Computed values

Cl substituted for Al at the (211) twin boundary of θ-phase CuAl₂, substituting for Al on the boundary plane, one solute atom per 0.74 nm² | r2SCAN meta-GGA (remark: not checked against measurements; the solute relaxes over 1 Å off that site) | segregation energy relative to a substitutional site in bulk CuAl₂ (negative = favorable segregation) -0.38 eV